Simulation summary

With r²SCAN, we obtain for substitutional N at the O site in a-InGaZnO with In:Ga:Zn = 10:1:1 (O site, originally CN = 3 with r(O–In) = 2.09, 2.15, 2.18 Å, E$_C$ − E$_F$ = 0, w.r.t. ½N$_2$ and ½O$_2$) (remark: a learned potential made the glass; not checked against measurements, and a related check on crystals missed; one site in one model) an energy required to form the defect in charge state +1 of 5.09 eV and an energy required to form the defect in charge state -1 of 4.47 eV.

With r²SCAN, we obtain for interstitial H in amorphous In-Zn oxide (In:Zn = 1:3) (153-atom sample no. 6, Fermi level at the conduction band minimum, against ½H2) (remark: a learned potential made the glass; not checked against measurements; the trap may ionise in a larger cell; includes a lasting rearrangement of the glass) a ΔE$_f$ of OH adjacent to two trapped electrons at its lowest-energy site (q = -1) of 1.03 eV.